DFT results

Crystal; System; Functional; Remark; Intensity-weighted mean harmonic frequency [cm-1]
hydroxylated (101) face of α-cristobalite SiO2 with 4.9 OH nm⁻² present as single silanols; "band of the rock of CH3 bonded to N (the highest in wavenumber of 3 such; 3 modes per cell) at the reacting site before the step O-Mo(NMe2)3* → O-MoH(NMe2)2* + MeN=CH2 (earlier: Mo(NMe2)4 binds at O-H and loses NMe2 as HNMe2), in-plane cell area of 1.6 nm²"; r2SCAN+rVV10; such values missed their lab check in r2SCAN+rVV10; 1256